Calculated properties

We ran RPBE//r2SCAN+rVV10 on the reaction Br(g) → Br(surface) on Br-adsorbed Ru(0001) (θ = 15.9 Br/nm², initially adsorbate-free surface) (0.76 nm² surface cell) (remark: r2SCAN+rVV10 missed its lab check; a rebuilt layer, which a real surface needn't reach) and found that its integral reaction energy at this coverage, averaged from zero coverage is -1.72 eV.
When an isolated pair of neutral Ca and Tl atoms (lowest electronic state found, relative to the separate atoms) is calculated with scalar-relativistic ωB97M-V (remark: not checked against measurements), the energy relative to the separated atoms at R = 0.7 Å is 737.3 eV, the energy relative to the separated atoms at R = 0.8 Å is 445.4 eV and the energy relative to the separated atoms at R = 0.9 Å is 280.5 eV.